Calculated properties

At the DFT (PBEsol) level, BiNaSeTe (R3m) shows a lowest zone-center optical phonon frequency (negative if imaginary) of 76.21 cm⁻¹, a mean electronic dielectric constant ε∞ of 12.52, a κl,avg (300 K) of 1.393 W/m·K, a lattice thermal conductivity perpendicular to the c axis at room temperature of 1.649 W/m·K, a c-axis lattice thermal conductivity at room temperature of 0.882 W/m·K and an average κL at room temperature (isotopically pure) of 1.400 W/m·K.